DFT results

compound, symmetry, case, functional, result
InGaAs2, Pmc21, -, r2SCAN with spin-orbit coupling, overall single-axis fraction of the VBM spin texture (r2SCAN) 79 %; r2SCAN spin splitting at the conduction band minimum 0.000 meV; linear-in-k spin-splitting parameter of the conduction band edge from r²SCAN 0.32 eV Å; relative weight of the Rashba component in the r2SCAN conduction-band-edge spin texture 97 %; fraction of the CBM spin texture along a single axis (r2SCAN) 68 %; overall single-axis fraction of the CBM spin texture (r2SCAN) 67 %
tetragonal K₂Na₁₂Li, P4₂/mnm, -, r2SCAN, mass per unit volume 0.98 g/cm³; cohesion energy 1.05 eV per atom; electronic density of states at the Fermi level N(EF) 0.491 per eV per atom
monoclinic LiSr₆La₂V₃O₁₆, Cm, (010) surface plane, r2SCAN+U, H adsorption energy at an anion site -1.11 eV
RbKLi2O2, P4/nmm, -, r2SCAN+rVV10, shear modulus 26 GPa; Young's modulus (Y) 64 GPa
tetragonal GdZn₈In₁₄AlSn₈Sb₃₂, P-4, -, r2SCAN+rVV10, mass per unit volume 5.64 g/cm³; E_compound − E_competing phases 39 meV atom⁻¹; cohesion energy 2.89 eV per atom
cubic BiInTe₂, Fd-3m, -, r2SCAN, mass per unit volume 7.15 g/cm³; E_compound − E_competing phases 61 meV atom⁻¹; cohesion energy 2.59 eV per atom; electronic density of states at the Fermi level N(EF) 0.01 per eV per atom
cubic Ru₉Zn₆GeSb₈, Fm-3m, (331) surface plane, r2SCAN+rVV10, surface energy 1.88 J/m^2
Al4Ge3O12, P21212, -, r2SCANh, computed energy gap 5.15 eV
rhombohedral MgAl₁₀O₁₆, R3m, -, r2SCAN, bulk elastic modulus 208 GPa
Ac5AsP4, P63/mmc, -, r2SCAN+rVV10, ΔHf -1.71 eV per atom
Li2AuSc2O4Cl, R-3m, -, r2SCAN, average volume per atom 12.5 Å³/atom
RhTe, P63/mmc, -, r2SCAN+rVV10, ΔHf -0.35 eV per atom
tetragonal RbGaTe₂, I-42d, -, r2SCAN+rVV10, ΔHf -0.80 eV per atom
orthorhombic Tc₅CoGe₂, Amm2, -, r2SCAN, maximum atomic magnetic moment μ_max 1.86 Bohr magnetons; μ_0M_s 0.00 T; modulus of the electron spin polarization P(EF) 0.00 %; energy of the lowest non-ferromagnetic order relative to the ferromagnetic state -8 meV per magnetic atom
triclinic Li₆Nb₂O₇, P-1, -, r2SCAN, mass per unit volume 3.82 g/cm³; E_compound − E_competing phases 67 meV atom⁻¹; cohesion energy 5.24 eV per atom
monoclinic Hf₂TaC₃, C2/m, (10-1) surface plane, r2SCAN, surface energy 1.75 J/m^2
orthorhombic CdZnPBr, I2₁2₁2₁, -, r2SCAN, electronic part of the relative permittivity at the r²SCAN level 5.83
BeAl2SiP4, I-4, -, derived from a search for surface states (r2SCAN), surface band gap as a percentage of the bulk gap at the semi-local level 69 %
tetragonal Hf₄MnOs₂Ir, P4/mmm, "(101) surface plane, treated as non-magnetic", r2SCAN, surface energy 2.84 J/m^2
monoclinic AgVMoTeO₈, P2₁/c, -, r2SCAN, ΔHf -1.69 eV per atom
Sr4MnTi3O12, Im-3m, -, r2SCAN+U, net magnetization 0.00 μB per atom
hexagonal Ni₃SnGe₂, P6/mmm, -, r2SCAN, shear modulus 60 GPa; Young's modulus (Y) 158 GPa
rhombohedral SnGeTe₂, R3m, -, r2SCAN, ΔHf -0.14 eV per atom
monoclinic Pt₂SnTe₃, C2/m, -, r2SCAN, bulk elastic modulus 43 GPa
monoclinic Bi₃SbS₆, P2₁/m, -, r2SCAN+D4, net magnetization 0.00 μB per atom
rhombohedral ThHf₂ZrN₄, R-3m, (01-18) surface plane, r2SCAN, surface energy 1.53 J/m^2
tetragonal BaHgSe, P4/nmm, -, r2SCAN+rVV10, ΔHf -1.48 eV per atom
orthorhombic CaMgGe, Pnma, -, r2SCAN, average volume per atom 23.1 Å³/atom
K28H26O, Cm, -, r2SCAN+rVV10, mass per unit volume 1.52 g/cm³; E_compound − E_competing phases 14 meV atom⁻¹; cohesion energy 1.97 eV per atom
cubic CaGd₃N₄, Pm-3m, "neutral vacant N site, N-rich limit", r2SCAN, formation energy -0.31 eV
trigonal YIrW₃Se₁₂, P312, -, HSE06+D3, average volume per atom 36.6 Å³/atom
rhombohedral Zn, R-3m, -, r2SCAN+rVV10, net magnetization 0.00 μB per atom